r2SCAN + transition-state theory run on interstitial H in a-InGaZnO4 at a reduced density of 5.24 g/cm³, site average (remark: a learned potential made the glass; not checked against measurements; in r2SCAN it would probably ionise first at some sites) finished: log10 of the jump rate in Hz at 100 °C, lowest-barrier H hop between metal neighbours, charge state -1 = 3.8, log10 of the jump rate in Hz at 250 °C, lowest-barrier H hop between metal neighbours, charge state -1 = 6.4, log10 of the jump rate in Hz at 400 °C, lowest-barrier H hop between metal neighbours, charge state -1 = 7.9
PBEsol on rescaled r2SCAN geometries run on AlTiN2 [#141], F trapped at a vacancy of N, F next to 3 Al and 3 Ti, including the vacancy's formation, F taken from F2 gas, removed N referred to the pure element (remark: not checked against measurements) finished: energy of solution ΔE_sol (ZPE not included) = 0.19 eV, heat of solution with the ZPE correction calculated in r2SCAN = 0.21 eV
RPBE run on dangling bond on an N atom bonded to three Ga, near Si3N4/polar-GaN interfaces, 0.8 Å into the GaN from interface 2, the N face, (000-1), of GaN against Si3N4, total charge 0, reaction: N-H + H′2 → N-H′ + HH′ (remark: one path at one site in one model; more than one step, with one saddle converged; not checked against measurements) finished: forward activation energy = 1.47 eV, reverse reaction barrier = 1.47 eV
HSE06 (relaxed in HSE06) run on interstitial molecular N2 in amorphous In-Ga-Zn-O with In:Ga:Zn of 2:2:1, next to a void, where at charge 0 it settles as molecular N2, both N atoms lacking metal bonds, Fermi level at the bottom of the conduction band, N2 gas as the reference state (remark: a learned potential made the glass; not checked against measurements; without dispersion; one site in one model) finished: defect formation energy E^f[X^q] for q = 0 = 1.46 eV
r2SCAN+rVV10 run on 3-layer stack of BN in Ab Ca Ab stacking, anions in capital letters, lowest plane first, gate-doped equally from both sides, carrier distribution at 300 K, atoms not allowed to move (remark: not checked against measurements; rough if the carriers fill a light pocket) finished: Fermi level relative to the valence band maximum at a hole density of 3×10¹³ cm⁻² = 10 meV, Fermi level relative to the valence band maximum at a hole density of 1×10¹³ cm⁻² = 48 meV, Fermi level relative to the valence band maximum at a hole density of 0.3×10¹³ cm⁻² = 79 meV
r2SCAN+rVV10//rev-vdW-DF2 run on reaction Ti(N(CH3)2)2* + H* → Ti(N(CH3)2)* + HN(CH3)2* on Si/Ti-terminated Ti5Si3(0001) (remark: this method puts whole depositions too far uphill; run without spin, with rev-vdW-DF2's change with spin added; the program warned about an electronic state) finished: Δ_rE for separately adsorbed species = 1.68 eV
r2SCAN+rVV10//rev-vdW-DF2 run on CH3O* -> CH3* + O* on RhSi(011) with the MnP structure, Si-terminated, in the b < a < c setting (remark: not checked against measurements) finished: Δ_rE for separately adsorbed species = 0.14 eV
HSE06 on r2SCAN geometries run on amorphous oxide with a metal composition of In:Ga:Zn = 5:1:6, O atom (bonded to 1 In and 3 Zn; 2.27 Å from the defect) at interstitial H (charge -1; as a hydroxyl; nearest metals Zn at 2.4 Å, Zn at 2.5 Å, In at 2.5 Å, Zn at 2.5 Å and In at 2.9 Å) (remark: such values missed their lab check; a learned potential made the glass; metals trap two of the electrons, and in HSE06 such forms are almost never as stable as charge +1; includes a lasting rearrangement of the glass) finished: C_Q (e²qQ/h) of ¹⁷O = -1.82 MHz
rev-vdW-DF2//r2SCAN+rVV10 run on clean TiSi2(001) with the C54 structure, HfCl4 adsorbed on a full inhibitor layer of butanal (bound by butanal → C4H7O* + H*; 3.8 per nm²), simulation cell cross-section 1.57 nm² (remark: not checked against measurements; the inhibitors move aside, over an unknown barrier; the slab has a lower form) finished: molecular adsorption energy, E(surface + molecule) − E(surface) − E(molecule) = -1.44 eV
r2SCAN+rVV10 run on Hf(MeCp)2Me(OMe) adsorbed on α-cristobalite SiO2(101) with 2.4 OSiMe3 and 2.4 OH per nm², coverage 0.61 per nm², intact (remark: one of several forms of this termination) finished: nearest nonbonded approach of adsorbate Hf to surface H = 3.16 Å, largest Δd(Hf-C) on adsorption = -0.044 Å, maximum adsorption-induced C–C bond length change = 0.013 Å
B3LYP-D4/C-PCM run on second transition state in the aqueous cleavage of the Si-F bond of Si(OH)F2-F by acid hydrolysis with H3O⁺, 3 further explicit waters, etchant at 1 mol/L, associative path; at this point: H transfer finished: Si–F distance to the leaving group = 1.627 Å, absolute value of the imaginary frequency = 524 cm-1
rev-vdW-DF2//r2SCAN+rVV10 run on clean Si(001)-2×1, with one Ge atom just under the site, reaction SiH3CH3(g) → SiH2CH3* + H* (dissociative adsorption) at the two atoms of one dimer (bare Si and bare Si), 2.36 nm² cell (remark: not checked against measurements) finished: adsorption energy of the reactant before it reacts (negative values mean binding) = -0.56 eV, energy change on going from the separated reactants to the product = -2.12 eV